DFT results

When orthorhombic BaZnO2 in Cmcm is calculated with HSE06+BSE, the n(589 nm) with excitonic effects is 2.114. We ran HSE06+BSE on monoclinic ordered Al0.5Ga1.5GeO5 in Cm and found that its n(589 nm) with excitonic effects is 1.944. In the lab, Y2Ge2O7 (P41212) shows a refractive index of 1.84. When monoclinic Y2Ge2O7 in C2/m is calculated with HSE06+BSE, the n(589 nm) with excitonic effects is 1.917. We ran HSE06+BSE on orthorhombic Nb2SbO7F in Cmmm and found that its n(589 nm) with excitonic effects is 2.352. As measured, MgGa2O4 (spinel, Fd-3m) has a refractive index of 2 (single crystal, at 300 nm, ellipsometry). When rhombohedral MgGa2O4 in R3m is calculated with G0W0+BSE, the n(589 nm) with excitonic effects is 1.899. We ran HSE06+BSE on trigonal GaGeO3 in P-31m and found that its n(589 nm) with excitonic effects is 2.001. When tetragonal LiAlSe2 in I-42d is calculated with G0W0+BSE, the n(589 nm) with excitonic effects is 2.360. We ran HSE06+BSE on cubic Sr6HfO8 in Fm-3m and found that its n(589 nm) with excitonic effects is 1.977. We ran HSE06+BSE on orthorhombic ordered Ga0.2Al0.8N in Imm2 and found that its n(589 nm) with excitonic effects is 2.233. We ran HSE06+BSE on monoclinic KLaHf2O6 in C2/m and found that its n(589 nm) with excitonic effects is 1.882. We ran HSE06+BSE on orthorhombic Mg2SnO4 in Pbam and found that its n(589 nm) with excitonic effects is 1.867. We ran HSE06+BSE on tetragonal CaCu2O2 in I41/amd and found that its n(589 nm) with excitonic effects is 2.667.